We ran HSE06 hybrid DFT on Pd substituting for Co (site 4 of 6) in Ru2Co3 (P3m1) (16.7% Pd) (remark: doubtful: the run may have ended in a false, metastable or unconverged electronic or spin state) and found that its electronic density of states near the Fermi level (within about 0.4 eV) is 0.453 states/eV per atom, its spin polarization P close to the Fermi level is -16.16 %, its total spin moment m_s of the cell is 11.44 μ_B and its maximum site-projected spin moment is 2.246 μ_B.
We ran OFR2 on Y3InO (P63/mmc) and found that its electronic density of states near the Fermi level (within about 0.4 eV) is 0.831 states/eV per atom.
We ran r2SCAN+rVV10 on Mo3P (I-42m) and found that its electronic density of states near the Fermi level (within about 0.4 eV) is 0.662 states/eV per atom.
We ran vdW-DF-cx on CaAlF6 (Fm-3m) and found that its electronic density of states near the Fermi level (within about 0.4 eV) is 1.063 states/eV per atom.
When La2Pd4AgSb3 (P-4m2) is calculated with DFT (PBEsol), the electronic density of states near the Fermi level (within about 0.4 eV) is 0.444 states/eV per atom.
We ran DFT (PBEsol) on Ti4MnIr (P4/mmm) and found that its electronic density of states near the Fermi level (within about 0.4 eV) is 1.188 states/eV per atom, its spin polarization P close to the Fermi level is -1.85 % and its maximum site-projected spin moment is 0.097 μ_B.
We ran DFT (PBEsol) on ScPdGe (P31m) and found that its electronic density of states near the Fermi level (within about 0.4 eV) is 0.551 states/eV per atom.
We ran DFT (PBEsol) on Sr2Pt4NiGe3 (P-4m2) and found that its electronic density of states near the Fermi level (within about 0.4 eV) is 0.705 states/eV per atom.
We ran DFT (PBEsol) on a Mo substitutional on Ta (site 4 of 5) in Ta5NbC3 (P3m1) (1 in 20) and found that its electronic density of states near the Fermi level (within about 0.4 eV) is 0.332 states/eV per atom.
We ran r2SCAN meta-GGA on Br substituting for Se (site 1 of 3) in TaW3S2Se6 (Pmm2) (1 in 12) and found that its electronic density of states near the Fermi level (within about 0.4 eV) is 0.243 states/eV per atom.
We ran LAK on a neutral Ag monovacancy in AgCu4Sn (F-43m) (24-atom cell) and found that its electronic density of states near the Fermi level (within about 0.4 eV) is 0.392 states/eV per atom.
We ran AM05 on Ni2Au2In (C2/c) and found that its electronic density of states near the Fermi level (within about 0.4 eV) is 0.675 states/eV per atom.
When a Zn substitutional on Ga (site 2 of 3) in Y2RuNi3Ga4 (P-4m2) (1 in 16) is calculated with SG4, the electronic density of states near the Fermi level (within about 0.4 eV) is 0.601 states/eV per atom.
When Pd3NiSe4 (P42/m) is calculated with DFT (PBEsol) (remark: doubtful: the average over energy may be far from the value at the Fermi level itself, and can even change the other way), the electronic density of states near the Fermi level (within about 0.4 eV) is 0.524 states/eV per atom.
We ran DFT (PBEsol) on a neutral Nb-on-Ni antisite in Nb3Ni (Pm-3n) (32-atom cell) and found that its electronic density of states near the Fermi level (within about 0.4 eV) is 1.078 states/eV per atom.
We ran DFT (PBEsol) on a neutral Fe monovacancy in LuFe4Al8 (I4/mmm) (26-atom cell) and found that its electronic density of states near the Fermi level (within about 0.4 eV) is 0.588 states/eV per atom, its spin polarization P close to the Fermi level is -17.93 %, its total spin moment m_s of the cell is 7.322 μ_B and its maximum site-projected spin moment is 1.578 μ_B.
When a Bi substitutional on Nb in Cr3Si-type Nb3Al (1 in 24) is calculated with r2SCAN meta-GGA, the electronic density of states near the Fermi level (within about 0.4 eV) is 0.946 states/eV per atom.
We ran DFT (PBEsol) on Cd substituting for In in Cu5In (P-62m) (1 in 6) and found that its electronic density of states near the Fermi level (within about 0.4 eV) is 0.268 states/eV per atom.
We ran AM05 on Fe2Au4Pd3 (C2/m) and found that its electronic density of states near the Fermi level (within about 0.4 eV) is 0.832 states/eV per atom, its spin polarization P close to the Fermi level is -62.88 % and its maximum site-projected spin moment is 3.185 μ_B.
When Cu4Al3 (R3) is calculated with rev-vdW-DF2, the electronic density of states near the Fermi level (within about 0.4 eV) is 0.293 states/eV per atom.
When a Re substitutional on Mo in TiMoSi (Pnma) (1 in 8) is calculated with DFT (PBEsol), the electronic density of states near the Fermi level (within about 0.4 eV) is 0.567 states/eV per atom.
We ran rVV10 on a Zr substitutional on Ti (site 1 of 2) in ordered Hf0.2Ti0.8Se1.6Te0.4 (P-3m1) (1 in 12) and found that its electronic density of states near the Fermi level (within about 0.4 eV) is 0.466 states/eV per atom.
When a S substitutional on O (next to 2 Sb) in Ba3AlSb2O9 (P-3m1) (1 in 18) is calculated with DFT (PBEsol), the electronic density of states near the Fermi level (within about 0.4 eV) is 0.068 states/eV per atom.
We ran GAM on Y4HfCN4 (I4/m) and found that its electronic density of states near the Fermi level (within about 0.4 eV) is 0.134 states/eV per atom and its excess enthalpy over a mechanical mixture of I4/m Y4HfN5 and I4/m Y4HfC5 is -49.65 meV atom⁻¹.
We ran DFT (PBEsol) on a neutral In monovacancy (next to 3 N) in In5N2PAs2 (Imm2) (30-atom cell) and found that its electronic density of states near the Fermi level (within about 0.4 eV) is 0.328 states/eV per atom.
When Zr2Pd9Ge (P4/mmm) is calculated with HSE12s, the electronic density of states near the Fermi level (within about 0.4 eV) is 0.179 states/eV per atom.
When a Hg substitutional on Al (next to 5 Al, 4 Co and 1 Sc) in ScCo4Al8 (Immm) (1 in 16) is calculated with HSE06 hybrid DFT, the electronic density of states near the Fermi level (within about 0.4 eV) is 0.379 states/eV per atom.
When a neutral Zr monovacancy in Sc2ZrAl5 (I4/mmm) (32-atom cell) is calculated with DFT (PBEsol) (remark: doubtful: it relaxed to a cell whose proportions differ from the given one's by over 8%), the electronic density of states near the Fermi level (within about 0.4 eV) is 0.543 states/eV per atom.
When a neutral Mg antisite on the In site in Mg5In (Cmmm) (36-atom cell) is calculated with GAM, the electronic density of states near the Fermi level (within about 0.4 eV) is 0.456 states/eV per atom.
When Ta2Mo3 (P4/mmm) is calculated with HISS, the electronic density of states near the Fermi level (within about 0.4 eV) is 0.518 states/eV per atom.
When a Zr substitutional on Mg in hexagonal MgB2 (1 in 24) is calculated with HSE06 hybrid DFT, the electronic density of states near the Fermi level (within about 0.4 eV) is 0.175 states/eV per atom.
When Ti2FeRh5B2 (P4/mbm) is calculated with HSE06 hybrid DFT, the electronic density of states near the Fermi level (within about 0.4 eV) is 0.270 states/eV per atom, the spin polarization P close to the Fermi level is -32.12 % and the maximum site-projected spin moment is 3.482 μ_B.